Crystal & Symmetry & Case & Method & Remark & Result \\
\hline
Si-substituted HfO$_2$ in the antipolar orthorhombic Pbca structure (3.12% of cation sites) with uncompensated vacancies on 3.12% of the O sublattice & - & fully relaxed Hf$_{31}$SiO$_{62}$ supercell, one special quasi-random structure & r2SCAN+rVV10 & not checked against measurements & energy relative to the polar o-phase (Pca2_1) -26.3 meV per formula unit \\
beta-silicon nitride & - & substitutional Cr impurity at the Si site (CrSi), charge state +1, total spin 1/2, point group approx. Cs & HSE & - & sum of Cr atomic spin populations 1.18 electrons; sum of N atomic spin populations -0.22 electrons; sum of Si atomic spin populations 0.04 electrons \\
hydrolytic cleavage of the silicon–germanium bond of the SiGe model compound SiH$_2$(GeH$_3$)-GeH$_3$ facilitated by aqueous HF & - & 3 extra explicit H2O, [etchant] = 1 M, direct route, no adduct & r2SCAN-D4/SMD//B3LYP-D4 & this method missed its lab check; the change with temperature is unreliable; ωB97M-V's barriers for Ge and SiGe are far above those from measured etch rates & log10 of the per-bond transition state theory rate in s⁻¹ at 80 °C in 1 M etchant -6.0 \\
amorphous oxide with a metal composition of In:Ga:Zn = 2:1:1 & - & In atom (bonded to 4 O at 1.99 to 2.09 Å), undefected host, quenched structure no. 5 & r2SCAN with semicore states & such values missed their lab check, which had only other elements; a learned potential made the glass & ¹¹⁵In nuclear quadrupole coupling constant (C_Q) -228 MHz \\
polar orthorhombic (Pca21) Hf0.5Zr0.5O2 with Ti on 6.25% of the cation sites & - & clamped to the polar phase's (111) plane at +3% biaxial strain, in its own lowest orientation, one quasi-random Hf15Zr15Ti2O64 cell & r2SCAN+rVV10 & - & ECN(Ti) 5.5; mean bond length at Ti sites 1.975 Å; ECN(Hf) 6.3; mean bond length at Hf sites 2.125 Å; ECN(Zr) 6.4; mean bond length at Zr sites 2.145 Å \\
H-terminated Ge(110) (apart from the reaction site) & - & band of the antisymmetric C-H stretch of CH3 bonded to Si (2 modes per cell) at the reacting site after the step SiH3CH3(g) → SiH2CH3* + H* (at two bonded surface atoms (bare Ge and bare Ge)), 1.4 nm² per periodic cell & GGA-PBEsol & the product may have lower forms & intensity-weighted centroid of the harmonic frequencies 3043 cm-1 \\
HI(ads) + O(ads) → OH(ads) + I(ads) on Si-terminated Mo$_3$Si(110) & - & - & RPBE//rev-vdW-DF2 & not checked against measurements & reaction energy E$_{rxn}$, non-interacting separate adsorbates -1.23 eV \\
α-aluminum oxide & R$\bar{3}$c & substitutional K impurity at the Al site (KAl), defect charge -2, K in a relaxed off-site position, scattering by free carriers excluded, 1e20 defects per cm³, at 300 K within the RTA & PBEsol (partly with r2SCAN force constants) + T-matrix and Boltzmann transport & the same calculation in r2SCAN missed its lab check on dopants that give free carriers; the defect's scattering is probably a little low & ν at 50% cumulative κ$_L$ 3.9 THz; phonon mean free path (MFP) at which cumulative κ reaches 50% of the total 53 nm \\
peroxide defect (q = +2) formed by hole self-trapping in amorphous In-Ga oxide with In:Ga = 1:5 & - & located within a few Å of an O atom contributing to the VBM, whose bonds were originally 1.86 Å to Ga and 2.03 and 2.13 Å to In & HSE & a learned potential made the glass; not checked against measurements, and a related check on crystals missed; one site in one model & (0/+2) level's depth below the conduction band minimum 1.91 eV; (0/+2) level relative to the valence band maximum 1.13 eV \\
reduced-density amorphous InGaZnO$_4$ (ρ = 5.53 g cm⁻³) & - & O atom (bonded to 2 In and 1 Zn; 3.93 Å from the defect) at an O vacancy holding one H (charge +1; as H on metal; the missing O was bonded to 1 In, 1 Ga and 1 Zn; nearest metals Zn at 1.9 Å, In at 2.1 Å, Ga at 2.7 Å, Zn at 3.4 Å and Zn at 3.4 Å) & LAK on r2SCAN geometries & such values missed their lab check; a learned potential made the glass; includes a lasting rearrangement of the glass; the sign means little, as η is near 1 & ¹⁷O quadrupolar coupling constant C_Q -3.86 MHz \\
monoclinic Hf$_{0.5}$Zr$_{0.5}$O$_2$, space group P21/c & - & coherent with the (101) plane of the polar phase at +3% biaxial strain, in its own most stable orientation, one SQS supercell (Hf$_{16}$Zr$_{16}$O$_{64}$) & LDA & not checked against measurements & min(a$_{pc}$, b$_{pc}$, c$_{pc}$) 4.966 Å; intermediate-length cell edge in the pseudocubic setting 5.074 Å; largest pseudocubic lattice parameter 5.147 Å \\
atomic F on the Si-terminated tetragonal MoSi2(112) surface & - & 1.2 F/nm², most stable site & rev-vdW-DF2 & - & vertical position of F above the clean surface's outermost atoms 1.75 Å; d$_{min}$(F–Si) 1.64 Å; q$_{Bader}$(F) -0.85 e \\
an intermediate of the gas-phase ligand exchange NbI5 + BH3 → NbHI4 + BH2I & - & singlet, with both the old and the new bonds & ωB97M-V//ωB97X-D3(BJ) & not checked against measurements & ΔH(298 K) relative to separated reactants -79.3 kJ/mol \\
rock-salt ZnO doped with 16.7 at.% Cd (cation basis) & - & fully relaxed Zn$_{40}$Cd$_8$O$_{48}$ supercell, one special quasi-random structure & LDA & the same calculation in r2SCAN+rVV10 missed its lab check & total energy difference with respect to the wurtzite phase 193.4 meV per formula unit \\
the reaction CHCHC(CHC)CHC* → CCHC(CHC)CHC* + H* on Co(0001) & - & - & harmonic transition-state theory on optB88-vdW//rev-vdW-DF2 & the same calculation in rev-vdW-DF2 missed its lab check on barriers & log10(k$_f$/s⁻¹) at 200 °C 8.2; log10(k$_f$/s⁻¹) at 300 °C 9.1; log10(k$_f$/s⁻¹) at 400 °C 9.7; log10 of the reverse rate coefficient in s⁻¹ per surface site at 300 °C, for unit coverages of the reacting species 8.8 \\
amorphous HfO$_2$ surface with an OH density of 6.7 nm⁻² & - & reaction O-[C3H9Si]* + HfCl4 → O-HfCl3* + [C3H9Si]Cl at a full inhibitor layer of (dimethylamino)trimethylsilane (bound by SiMe3(NMe2) + H* → SiC3H9* + C2H7N; 2.5 per nm²), 1.19 nm² supercell, gas pressure 10 Pa & transition-state theory on rev-vdW-DF2//r2SCAN+rVV10 & not checked against measurements; one patch of a glass that a learned potential made; with estimated vibrations & lg(r$_{net}$ / s⁻¹) per site, competing pathways excluded, T = 150 °C -4.6; lg(r$_{net}$ / s⁻¹) per site, competing pathways excluded, T = 250 °C -4.0; lg(r$_{net}$ / s⁻¹) per site, competing pathways excluded, T = 350 °C -3.6 \\
an isolated pair of neutral Ti and Ru atoms & - & lowest electronic state found, relative to the separate atoms & scalar-relativistic MP2 & not checked against measurements & interaction energy ΔE$_{int}$ at 0.7 Å 523.9 eV; interaction energy ΔE$_{int}$ at 0.8 Å 291.7 eV; interaction energy ΔE$_{int}$ at 0.9 Å 165.4 eV; interaction energy ΔE$_{int}$ at 1 Å 94.31 eV; interaction energy ΔE$_{int}$ at 1.1 Å 52.27 eV \\
a free-standing (112) film of 8 cation layers cut from tetragonal (P42/nmc) Hf0.5Zr0.5O2 & - & indexed on a 3.6 × 3.6 × 5.2 Å cell, Hf and Zr in alternate planes, with 3 × (O replaced by 2 F) on each face per 37 Å² cell & one-shot HSE06 on r2SCAN+rVV10 orbitals and geometries & not checked against measurements & total energy of the corresponding bulk phase relative to the bulk m-phase (P21/c) 125.9 meV per cation \\
gas-phase negative ion formation via e⁻ + WF$_2$Cl$_2$ → WF$_2$Cl⁻ + Cl & - & - & ωB97M-V//ωB97X-D3(BJ) & not checked against measurements & E$_{th}$ (thermochemical, 0 K) 2.39 eV \\
gas-phase ion-pair dissociation e⁻ + MoBr(CO)3 → Mo(CO)3⁺ + Br⁻ + e⁻ & - & - & ωB97M-V//ωB97X-D3(BJ) & not checked against measurements & E$_{th}$ (thermochemical, 0 K) 7.60 eV \\
gas-phase dissociative ionization e⁻ + Al(NEt2)2 → Al(NEt2)⁺ + NEt2 + 2 e⁻ & - & - & ωB97M-V//ωB97X-D3(BJ) & not checked against measurements & E$_{th}$ (thermochemical, 0 K) 9.44 eV \\
initially clean w-ZnO(10$\bar{1}$0) after exchanging 0.7 O per nm² for 2 F each & - & 1.34 nm² slab cell & r2SCAN+rVV10 & - & initial mean Bader charge of surface Zn later bonded to 1 added F 1.27 e; ⟨q$_{Bader}$⟩ after modification, surface Zn coordinated by 1 added F 1.32 e; pre-modification average Zn–O back-bond distance (bonds that remain unbroken) at surface Zn sites that bind 1 added F 1.946 Å; mean Zn–O back-bond length after modification, intact back bonds of surface Zn bonded to 1 added F 1.938 Å \\
clean Si(001)-(2×1) & - & reaction SiH3CH3(g) → SiH2CH3* + H* (dissociative adsorption) at the two atoms of one dimer (bare Si and bare Si), in-plane supercell area 2.36 nm² & transition-state theory on RPBE//r2SCAN+rVV10 & r2SCAN+rVV10 missed its lab check on barriers & log10 of the reaction rate per free site in s⁻¹ from the gas at 1 Torr and 400 °C -0.7; log10 of the reaction rate per free site in s⁻¹ from the gas at 1 Torr and 600 °C 0.0; log10 of the reaction rate per free site in s⁻¹ from the gas at 1 Torr and 800 °C 0.4; log10 of the reaction rate per free site in s⁻¹ from the gas at 1 Torr and 1000 °C 0.7 \\
reaction Ru(CH2CHCHCH2)(PhEt)* → Ru(CH2CHCHCH2)* + PhEt* on Ru(0001) & - & PhEt: ethylbenzene & rev-vdW-DF2 & - & stretched Ru-C bond length in the TS geometry (bond breaking) 2.66 Å; modulus of the imaginary harmonic frequency of the transition structure on a rigid slab 80 cm-1; net Bader charge of the adsorbate at the transition state -0.32 e; zero-point energy contribution to the forward activation barrier -0.01 eV \\
a-SiC:H with 42 at.% H (modeled as Si$_{40}$C$_{44}$H$_{60}$) & - & one CO2 molecule, at one supercell's bottleneck, with a closest C–H contact of 2.00 Å and its centre 1.48 Å from the nearest atom of the empty host & r2SCAN+rVV10 & the glass is a bond-switching model; for the intact gas, which may also react with the glass & length of the diffusive jump over the energy barrier 7.7 Å; maximum displacement of any glass atom between the initial and final states of the hop 0.8 Å; ΔE‡ for that one hop from the shallower to the deeper site (coarser settings) 0.80 eV; single-hop migration barrier from the deeper site (coarser settings) 1.21 eV \\
aluminum adatom on a (001)-oriented, Al-terminated surface of Os$_2$Al$_3$-structure Ru$_2$Al$_3$ & - & non-reconstructed surface, lowest-γ termination & RPBE + transition-state theory with r2SCAN vibrations & the same calculation in r2SCAN missed its lab check on pure metals' adatoms; uses lower magnetic states in which it wasn't relaxed & lg D$_{defect}$ (D in cm²/s, 300 °C) -4.8; log10 of the surface diffusion coefficient for mass transport times layer thickness, δD_s in cm³/s, at 100 °C for the stoichiometric crystal -35.7; log10 of the surface diffusion coefficient for mass transport times layer thickness, δD_s in cm³/s, at 300 °C for the stoichiometric crystal -26.5; log10 of the surface diffusion coefficient for mass transport times layer thickness, δD_s in cm³/s, at 400 °C for the stoichiometric crystal -23.9 \\
Na$_2$Ca$_2$Ta$_3$O$_{10}$ & I4/mmm & r2SCAN-relaxed structure & HSE06 + Boltzmann transport with a constant relaxation time & the same calculation in r2SCAN missed its lab check on Hall coefficients for a constant mean free path; the mean Hall coefficient's sign depends on the scattering that is assumed; may not be converged; so anisotropic that a polycrystal's value can lie far from the mean; numerically unsure, as it hardly conducts in one direction & ordinary R$_H$ at 295 K (H ∥ a, low-field limit, negative if electron-like) 45.3 ×10⁻¹⁰ m³/C; low-field ordinary Hall coeff. (295 K, B ∥ c, n-type negative) -14.0 ×10⁻¹⁰ m³/C; directional mean of the ordinary Hall coefficient for ω$_{cτ}$ ≪ 1 at 295 K (R$_H$ < 0 for electrons) 25.6 ×10⁻¹⁰ m³/C \\
product complex of the gas-phase ligand exchange Cu(Me-amd) + SiH2Cl2 → CuCl + SiH2ClN(C(CH3)(NCH3))(CH3) & - & singlet; Me-amd: N,N'-dimethylacetamidinate & PBE0-D3(BJ)//ωB97X-D3(BJ) & not checked against measurements & ΔH(298 K) relative to separated reactants -222.1 kJ/mol \\
gaseous IrO(OH)2⁺ & - & cation of: dihydroxooxoiridium & ωB97M-V//ωB97X-D3(BJ) & - & ground-state 2S + 1 value 1 \\
e + HfOCl$_2$ → O + HfCl$_2$+ + 2e (dissociative ionization, gas phase) & - & - & B2GP-PLYP-D3(BJ)//ωB97X-D3(BJ) & not checked against measurements & E$_{th}$ (thermochemical, 0 K) 14.82 eV \\
dissociative electron attachment to gas-phase MoO$_2$ yielding O⁻ and MoO & - & - & CCSD(T)//ωB97X-D3(BJ) & not checked against measurements; some of this molecule's thresholds have a large triples correction & E$_{th}$ (thermochemical, 0 K) 5.08 eV \\
clean TiN(100) surface & - & O atom (bonded to H and C; donating an H bond to N) of intact adsorbed acetic acid, surface coverage 0.86 nm⁻² & r2SCAN+rVV10 & - & r(O-H) 1.06 Å; r(O-C) 1.31 Å; length of the hydrogen bond donated to nitrogen, measured between H and the acceptor 1.55 Å; height z (z = 0 at the top heavy atom of the adsorbate-free surface) 2.6 Å \\